Within r2SCAN-D4/SMD//B3LYP-D4 with 12 explicit outer waters, the aqueous [As(C$_{6}$H$_{4}$O$_{2}$)(OH)$_{4}$]⁻/[AsO(C$_{6}$H$_{4}$O$_{2}$)]⁻ redox couple (reduction consumes 2 H⁺ and 2 e⁻ and releases 3 H$_{2}$O) (ligand, in any protonation state: catecholate) (remark: the method's mean absolute error on like measurements is 0.30 V) is found to have a standard reduction potential vs SHE of 0.32 V. Within r2SCAN-D4/SMD//B3LYP-D4 with 12 explicit outer waters, the aqueous redox couple [CeF₃(H₂O)₅]⁺/[CeF₃(H₂O)₄], written as [CeF₃(H₂O)₅]⁺ + e⁻ ⇌ [CeF₃(H₂O)₄] + H₂O (remark: the method's mean absolute error on like measurements is 0.30 V; Ce's f orbital was held fixed, which can move it by several kJ/mol) is found to have a standard reduction potential vs SHE of 0.37 V. Within ωB97M-V/SMD//B3LYP-D4 with no outer waters, the one-electron, one-H⁺ reduction of [WOF$_{2}$(OH)(H$_{2}$O)$_{2}$] to [WF$_{2}$(OH)$_{2}$(H$_{2}$O)$_{2}$] in aqueous solution (remark: this method missed its lab check; the method's mean absolute error on like measurements is 0.49 V) is found to have a standard reduction potential vs SHE of -0.72 V. Within r2SCAN-D4/SMD//B3LYP-D4 with 12 explicit outer waters, the aqueous half-reaction [TeO2F3(OH)]²⁻ + 2 H⁺ + 2 e⁻ ⇌ [TeOF3(OH)]²⁻ + H2O (remark: the method's mean absolute error on like measurements is 0.30 V) is found to have a standard reduction potential vs SHE of 1.01 V. Within ωB97M-V/SMD//B3LYP-D4 with 12 explicit outer waters, the aqueous half-reaction [Cu(NH3)(H2O)5]³⁺ + e⁻ ⇌ [Cu(NH3)(H2O)4]²⁺ + H2O (remark: the method's mean absolute error on like measurements is 0.19 V; a structure keeps a stray imaginary mode) is found to have a standard reduction potential vs SHE of 2.84 V. the cathodic half-reaction [Ni(NH$_{3}$)(H$_{2}$O)$_{5}$]³⁺ + e⁻ → [Ni(NH$_{3}$)(H$_{2}$O)$_{5}$]²⁺ in aqueous medium was studied in ωB97M-V/C-PCM//B3LYP-D4 with no outer waters and a literature proton hydration energy (remark: the same calculation in ωB97M-V/SMD missed its lab check), where its standard reduction potential vs SHE equals 4.06 V. the aqueous half-reaction [VOF5]²⁻ + H⁺ + e⁻ ⇌ [VF5(OH)]²⁻ was studied in r2SCAN-D4/SMD//B3LYP-D4 with 12 explicit outer waters (remark: the method's mean absolute error on like measurements is 0.30 V), where its standard reduction potential vs SHE equals 0.30 V. the aqueous half-reaction [SnCl2(H2O)4]²⁺ + 2 e⁻ ⇌ [SnCl2(H2O)] + 3 H2O was studied in DLPNO-CCSD(T)/CBS//B3LYP-D4 plus ωB97M-V/SMD solvation with no outer waters and a literature proton hydration energy (remark: the same calculation in ωB97M-V/SMD missed its lab check; the method's mean absolute error on like measurements is 0.29 V), where its standard reduction potential vs SHE equals 0.88 V.